HSE06 (relaxed in HSE06) gives F on O's site in amorphous In-Ga-Zn oxide (In:Ga:Zn = 2:2:1) (at an O site originally bonded to Ga at 1.87 Å, Ga at 1.90 Å, In at 2.33 Å, Fermi level at the conduction band minimum, against ½F2 and ½O2) (remark: a learned potential made the glass; not checked against measurements; one site in one model) a ΔE_f (charge +1) of -0.81 eV and a ΔE_f (charge -1) of 1.20 eV. HSE gives a hafnium vacancy next to a titanium-for-hafnium substitution in ferroelectric orthorhombic hafnia (most stable geometry for each charge state) (remark: not checked against measurements) a relaxation volume (charge state -2, electron reservoir at the VBM) of 3.1 Å3, a V_rel (q = -2, E_F = CBM) of 0.3 Å3, a strain derivative of the defect formation energy, dE_f/dε, for biaxial tension in the (001) plane, q = -2, E_F at the VBM of 66 meV/% and a strain coefficient of the formation energy for uniaxial stress along [100], tension positive, charge state q = -2, E_F = VBM of 92 meV/%.